Simulation summary

| crystal | symmetry | system | method | electron affinity [eV] |
|---|---|---|---|---|
| InBP2(11-20) surface | R3m, #160 | 7.2 Å film | DFT-PBEsol | 4.51 |